Calculated properties

When a Si atom (bonded to 4 O at 1.60 to 1.68 Å; 2.6 Å into the amorphous SiO2 from the SiO2/Hf0.5Zr0.5O2 interface nearest the channel's lower face) in a stack of Hf0.5Zr0.5O2/SiO2 (IL)/Si(001) is calculated with PBEsol ΔSCF on HSE06 geometries (remark: atoms' shifts narrowly missed their lab check; one small model of the interface; the frozen core made Si's shifts 12% too large in test molecules; includes this model's interface dipole), the Si 2p core-level shift with respect to the mean binding energy in the silicon interior is 4.26 eV, the initial-state (IS) term of the Si 2p core-level shift (CLS) with the mean line inside the Si taken as zero is 2.28 eV and the core-hole screening contribution to the Si 2p shift with respect to the average line inside the elemental silicon is 1.98 eV.

When an O atom (bonded to 2 Si and Ni of the surface) of reacted O3 (split into O (on Si) and 2 × O (on Ni and Si)) on clean NiSi(010) surface (indexed in Pnma with b as the shortest axis) (0.89 nm⁻² coverage) is calculated with r2SCAN ΔSCF on r2SCAN+rVV10 geometries (remark: not checked against measurements; the thin slab distorts; the surface is metastable, as it has a lower form; other products may be lower), the core-level O 1s binding-energy shift (relative to O bonded to 2 O in gaseous O3, after adding the adsorbate-free surface's work function) is -11.50 eV, the initial-state part of the O 1s shift (relative to O bonded to 2 O in gaseous O3, after adding the adsorbate-free surface's work function) is -6.94 eV and the final-state (screening) part of the O 1s shift (relative to O bonded to 2 O in gaseous O3, after adding the adsorbate-free surface's work function) is -4.56 eV.

When the (C_Si–C_i) defect complex in Si-I (spin-1 defect with charge 0, near-D2d geometry) is calculated with PBEsol on HSE06 geometries, the summed spin population Σρ(C) is 0.94 electrons and the summed spin population Σρ(Si) is 1.06 electrons.

When Pb single atom on free-standing graphene with a V_C defect whose 3 nearest-neighbour atoms are substituted by N is calculated with RPBE on r2SCAN+rVV10 geometries (remark: the same calculation in r2SCAN+rVV10 missed its lab check), the binding energy at the most stable site, relative to the free atom (positive = bound) is 2.96 eV, the relative energy of the permeation transition state (reference: isolated atom) is 2.82 eV, the most favourable site energy, adatom on the perfect sheet taken as zero is -2.98 eV and the saddle-point energy for permeation through the sheet, relative to an adatom on the pristine sheet is 2.79 eV.

When adsorbed HBr on a-Si2N2O with coverages of 1.7 nm⁻² NH2, 3.4 nm⁻² OH and 3.4 nm⁻² NH (adsorbed as the whole molecule, 0.85 per square nanometre) is calculated with r2SCAN+rVV10 (remark: one small patch, and a learned potential made the glass; the surface is metastable, as it has a lower form; at best metastable, as a reacted form is lower in r2SCAN+rVV10), the surface deformation energy is 0.08 eV, the adsorbate strain energy (distortion/interaction analysis) is 0.07 eV, the interaction energy of the deformed adsorbate and surface is -0.66 eV, the nonlocal dispersion contribution to the adsorption energy is -0.16 eV, the ΔZPE of adsorption is 0.04 eV and the maximum harmonic frequency of the adsorbate is 1780 cm⁻¹.

We ran r²SCAN on Pca2_1 Hf0.5Zr0.5O2:(Al,Ge) with 6.25% Al and 3.12% Ge on the cation sublattice and 1.56% charge-compensating V_O on the O sublattice (0 GPa, Zr15Hf14Al2GeO63 quasirandom supercell, single configuration) (remark: not checked against measurements) and found that its a-axis length is 5.272 Å, its lattice constant b is 5.010 Å and its lattice parameter c is 5.062 Å.

When one N atom replacing one O atom in amorphous In-Ga-Zn oxide (In:Ga:Zn atomic ratio 2:3:1) (at an O site originally bonded to Ga at 1.86 Å, In at 2.05 Å, Ga at 2.23 Å) is calculated with DD-PBE0 (remark: a learned potential made the glass; not checked against measurements, and a related check on crystals missed; a single hole may be bound too weakly; one site in one model; may include the glass's own relaxation), the (+/0) defect level below the bottom of the conduction band is 1.06 eV, the (0/−) defect level below the bottom of the conduction band is 1.55 eV, the (+/0) defect level above the top of the valence band is 2.70 eV and the (0/−) defect level above the top of the valence band is 2.20 eV.

When W_3 cluster on the clean Ta-terminated θ-TaN(0001) surface (lowest-energy isomer identified, without surface reaction) is calculated with PBEsol (remark: the same calculation in r2SCAN+rVV10 missed its lab check), the per-atom dissociation energy of the supported cluster into isolated adatoms is 0.59 eV, the energy required to detach a single atom from the cluster onto the bare surface as an isolated adatom is 0.76 eV, the energy per atom relative to the bulk metal is 1.38 eV and the E_bind per atom, free-atom reference (positive = stable) is 7.76 eV.

When the gas-phase dissociative electron attachment e⁻ + GeH2Et → GeHEt + H⁻ is calculated with B2GP-PLYP-D3(BJ)//ωB97X-D3(BJ) (remark: not checked against measurements), the 0 K thermochemical threshold energy is 1.84 eV.

When the reaction HfCp(NMe2)3 → Hf(C5H5)(NMe2)2* + NMe2* (HfCp(NMe2)3 = (cyclopentadienyl)tris(dimethylamido)hafnium) on bare W(110) surface (1.13 nm² slab cell, gas phase at 10 Pa) is calculated with transition-state theory on rev-vdW-DF2//r2SCAN+rVV10 (remark: this method missed its lab check on sticking probabilities; crowded by its periodic images; the adsorbed molecule has a nearly broken bond; with estimated vibrations), the log k (base 10, k in s⁻¹) for the surface reaction from the adsorbed state at 250 °C is -0.6.

We ran a collision-limit estimate on ωB97M(2)//PBE0-D3(BJ) on the gas-phase reaction TaO(OMe)3 → TaO(OMe)2 + OMe (remark: not checked against measurements) and found that its log10 of an upper bound on the high-pressure rate constant in s⁻¹ at 200 °C is -33.1, its log10 of an upper bound on the high-pressure rate constant in s⁻¹ at 300 °C is -23.9 and its log10 of an upper bound on the high-pressure rate constant in s⁻¹ at 400 °C is -17.4.

When one rhenium atom on a free-standing graphene sheet with a 21.8° tilt boundary of 5- and 7-membered carbon rings is calculated with r2SCAN+rVV10 (remark: this method missed its lab check; a second code binds it more weakly), the binding energy at the most stable site, relative to the free atom (positive = bound) is 0.70 eV and the relative energy of the permeation transition state (reference: isolated atom) is 2.29 eV.

We ran rev-vdW-DF2 on scission of RhCl3* into RhCl2* and Cl* on Si-terminated MnP-type RhSi(011) (cell axes ordered b < a < c) (remark: the barrier may be too low, as DFT didn't follow the whole path; it probably has a faster way to split) and found that its Rh-Cl bond length in the transition state (breaking bond) is 4.15 Å, its absolute value of the transition-state imaginary frequency, frozen slab is 61 cm⁻¹, its net Bader charge on the adsorbate in the activated complex is -1.47 e and its zero-point energy correction to the forward activation energy is -0.01 eV.

When S on Ti's site in rock-salt TiC in Fm-3m is calculated with RPBE (remark: not checked against measurements), the minimum principal component of the elastic dipole tensor (positive = expansive) is 2.7 eV, the P2, elastic dipole tensor eigenvalue with P1 ≤ P2 ≤ P3 (positive for expansion) is 2.7 eV and the largest eigenvalue of the defect force-dipole tensor (positive when the defect expands the lattice) is 6.6 eV.

When Re_Mg in normal spinel MgAl2O4 is calculated with r²SCAN (remark: this charge state isn't settled), the Re–O nearest-neighbour bond length for charge +5 is 1.74 Å, the Δr(Re) from the lattice site, q = +5 is 0.39 Å, the Re–O nearest-neighbour bond length for charge +4 is 1.75 Å, the Δr(Re) from the lattice site, q = +4 is 0.38 Å, the Re–O nearest-neighbour bond length for charge +2 is 1.92 Å and the Δr(Re) from the lattice site, q = +2 is 0.02 Å.

When an F atom (bonded to Si of the surface; F-surface Si 1.62 Å; one of 2 alike) of reacted ClF3 (split into Cl (on Si) and 3 × F (on Si)) on Si0.5Ge0.5(100)-(2×1), with one H on each dimer atom (coverage 0.82 per nm²) is calculated with r2SCAN ΔSCF on r2SCAN+rVV10 geometries (remark: one random arrangement of the alloy; other products may be lower), the F 1s BE (vs. E_vac of the adsorbate-free surface, one-point calibration to experiment) is 690.19 eV.

We ran r2SCAN+rVV10 on the reaction 1/2 Br2(g) → Br(surface) on gold (100) surface, bare before adsorption, with 3.0 × 10¹⁴ Br atoms/cm² adsorbed (simulation cell with a 1.34 nm² cross-section parallel to the surface) (remark: this method missed its lab check) and found that its ΔEr averaged over coverage from 0 to this value is -1.57 eV and its mean energy of reaction for raising the coverage from 0.7 per nm² to this value is -1.58 eV.

We ran B3LYP-D4/C-PCM on the first intermediate in the aqueous cleavage of the Si-Ge bond of Si(GeH3)(OH)2-GeH3 (a cluster model of SiGe) by HF2⁻ (3 further explicit waters, etchant at 1 mol/L, associative path; at this point: adduct) and found that its length of the Si–Ge bond to the leaving group is 2.410 Å, its new Si–F bond length is 1.811 Å and its bond angle between the newly attached and departing groups is 87 degrees.

When an O atom (bonded to Mo, and to 3 Mo of the surface) of intact adsorbed MoO2Cl2 on O-covered Mo(110) (0.50 ML, threefold sites, 2×1) (0.89 nm⁻² coverage) is calculated with PBEsol ΔSCF on r2SCAN+rVV10 geometries (remark: its lab check passed, but had no case like this; partly dissociated, with a bond stretched by over 18%), the binding energy Eb of the oxygen 1s level with respect to the Fermi energy after calibration to one experimental line is 531.02 eV.

We ran DD-r2SCAN + one-dimensional multiphonon theory with HSE06 coupling on the (V_O–V_O) defect complex in β-Ga2O3 (on O bonded to 3 Ga at 1.91 Å on average and O bonded to 4 Ga at 2.01 Å on average, magnetization 1 μB per cell at charge +3 and 0 μB per cell at charge +2, not the lowest-energy form at charge +2) (remark: one charge is never the lowest (negative U); the pair isn't bound at some charges; other routes probably dominate; such values missed their lab check badly, and real capture can be far faster) and found that its direct nonradiative multiphonon electron capture cross section at T = 300 K, initial charge state +3 is 1.7e-19 cm².

We ran optB86b-vdW on r2SCAN geometries on Mg migration by the interstitial mechanism in TaSi2 in P6222 (remark: not checked against measurements) and found that its energy barrier for migration parallel to [001] is 1.03 eV, its migration barrier in all three dimensions is 1.09 eV and its dissolution energy of Mg at the rate-limiting saddle point (reference: bulk magnesium) is 6.06 eV.

We ran transition-state theory on HSE06-D3(BJ)//r2SCAN+rVV10 on the reaction O-H* + HfCl4 → O-HfCl3* + HCl at a full inhibitor layer of trimethoxy(propyl)silane (bound by Si(nPr)(OMe)3 + H* → SiC5H13O2* + CH4O; 2.8 per nm²), less one molecule per cell, on a-SiO2 slab with 4.1 surface OH per nm² (1.45 nm² slab cell, gas phase at 10 Pa) (remark: not checked against measurements; an unconfirmed saddle; one patch of a glass that a learned potential made; the separated products may be too high; the slab has a lower form; with estimated vibrations) and found that its log10 of the net rate per site in s⁻¹ at 150 °C, ignoring competing reactions is 4.2, its log10 of the net rate per site in s⁻¹ at 250 °C, ignoring competing reactions is 4.1 and its log10 of the net rate per site in s⁻¹ at 350 °C, ignoring competing reactions is 4.1.

We ran r2SCAN ΔSCF on r2SCAN+rVV10 geometries on an F atom (bonded to Ti, and to Al of the surface) of intact adsorbed TiF4 on amorphous Al2O3 surface with OH at an areal density of 7.2 nm⁻² (0.90 nm⁻² coverage) (remark: its lab check passed, but had no case like this; one small patch, and a learned potential made the glass; the surface is metastable, as it has a lower form; partly dissociated, with a bond stretched by over 18%; a bond of the surface opens) and found that its F 1s BE (vs. E_vac of the adsorbate-free surface, one-point calibration to experiment) is 690.04 eV.

When an isolated neutral Si–Co atom pair (lowest state found, classical two-body scattering using the repulsive portion of V(R), COM collision energy) is calculated with scalar-relativistic MP2 (remark: not checked against measurements; less sure, as one determinant describes the pair poorly; far from CCSD(T), as second order isn't enough), the transport cross-section σtr at E = 100 eV is 2.79 Å², the transport cross-section σtr at E = 300 eV is 1.73 Å², the transport cross-section σtr at E = 1000 eV is 0.851 Å² and the transport cross-section σtr at E = 3000 eV is 0.392 Å².